Simulation summary

Na2LiCa6N3Se3 [C2/m]; hybrid DFT (HSE06) (remark: doubtful: it includes the strain energy of another functional's geometry); E_mix (ref. LiCa₂NSe and NaCa₂NSe, both P4/mmm) -1.615 meV atom⁻¹